Simulation summary

LAK on r2SCAN geometries run on amorphous In-Zn oxide (In:Zn = 5:1), In atom (bonded to 5 O; 3.39 Å from the defect) at an O vacancy (charge +2; the missing O was bonded to 3 In and 1 Zn; nearest metals Zn at 1.3 Å, In at 2.3 Å, In at 2.4 Å, In at 2.9 Å and Zn at 3.2 Å) (remark: such values missed their lab check, which had only other elements; a learned potential made the glass; includes a lasting rearrangement of the glass) finished: quadrupole coupling C_Q of ¹¹⁵In = 153 MHz
DFT (r2SCAN) run on amorphous oxide of In and Zn in the atomic ratio 2:1, In atom (bonded to 5 O; 3.04 Å from the defect) at interstitial H (charge +1; as a hydroxyl; nearest metals In at 2.6 Å, In at 2.7 Å, In at 3.0 Å, In at 3.1 Å and In at 3.1 Å) (remark: such values missed their lab check, which had only other elements; a learned potential made the glass; includes a lasting rearrangement of the glass) finished: quadrupole coupling C_Q of ¹¹⁵In = 175 MHz, field-gradient asymmetry η = 0.45